Calculated properties

Formula, Case, Method, Remark, Reaction threshold energy from thermochemistry at 0 K [eV]
gas-phase dissociative ionization e⁻ + VCl3(OEt) → VCl3 + OEt⁺ (rearranged) + 2 e⁻, -, CCSD(T)//ωB97X-D3(BJ), not checked against measurements; some of this molecule's thresholds have a large triples correction, 9.93
gas-phase dissociative electron attachment e⁻ + Sn(OH)(iPr-amd) → Sn(OH) + iPr-amd⁻, "iPr-amd: N,N'-diisopropylacetamidinato", r2SCAN-D4//ωB97X-D3(BJ), not checked against measurements, 1.66
gas-phase dissociative ionization e⁻ + MoCl(NMe2) → MoCl + NMe2⁺ (rearranged) + 2 e⁻, -, r2SCAN-D4//ωB97X-D3(BJ), not checked against measurements, 8.89
gas-phase dissociative ionization e⁻ + BH(tBu)2 → BH(tBu)⁺ (rearranged) + tBu + 2 e⁻, -, B2GP-PLYP-D3(BJ)//ωB97X-D3(BJ), not checked against measurements, 9.70
gas-phase dissociative electron attachment e⁻ + ZnCl2(SMe2) → ZnCl(SMe2) + Cl⁻, -, CCSD(T)//ωB97X-D3(BJ), not checked against measurements, 1.11
gas-phase dissociative ionization e⁻ + Mo(NCMe)2 → Mo(NCMe) + MeCN⁺ + 2 e⁻, NCMe: acetonitrile, PBE0-D3(BJ)//ωB97X-D3(BJ), not checked against measurements, 13.63
gas-phase dissociative ionization e⁻ + CoCp(CO)(NCMe) → CoCp(NCMe) + CO⁺ + 2 e⁻, NCMe: acetonitrile, ωB97M-V//ωB97X-D3(BJ), not checked against measurements; the double hybrid and the other functionals disagree; a ground state's spin is unsure, 14.96
the gas-phase dissociative electron attachment e⁻ + Zr(SiMe3)(OMe)3 → Zr(OMe)3⁻ + SiMe3, -, B2GP-PLYP-D3(BJ)//ωB97X-D3(BJ), not checked against measurements, 2.31
gas-phase ion-pair formation e⁻ + SbH2(NEt2) → SbH2⁻ + NEt2⁺ (rearranged) + e⁻, -, ωB97M-V//ωB97X-D3(BJ), not checked against measurements, 5.73
gas-phase dissociative ionization e⁻ + Mg(NH2)(OtBu) → Mg(NH2) + OtBu⁺ (rearranged) + 2 e⁻, -, CCSD(T)//ωB97X-D3(BJ), not checked against measurements, 10.28
gas-phase dissociative ionization e⁻ + S(NMe2)2 → S(NMe2)⁺ + NMe2 + 2 e⁻, -, B2GP-PLYP-D3(BJ)//ωB97X-D3(BJ), not checked against measurements, 9.69
gas-phase electron-impact dissociative ionization Co(OAc)3 + e⁻ → OAc⁺ (rearranged) + Co(OAc)2 + 2e⁻, -, r2SCAN-D4//ωB97X-D3(BJ), not checked against measurements, 10.68